Calculated properties

DFT-r2SCAN run on Ca4Pd3Zn (Pmm2, orthorhombic) finished: imaginary dielectric function ε2 (interband only) at 0.5 eV = 62, imaginary dielectric function ε2 (interband only) at 0.75 eV = 34, imaginary dielectric function ε2 (interband only) at 1 eV = 26, imaginary dielectric function ε2 (interband only) at 1.25 eV = 22, imaginary dielectric function ε2 (interband only) at 1.5 eV = 17, imaginary dielectric function ε2 (interband only) at 2 eV = 12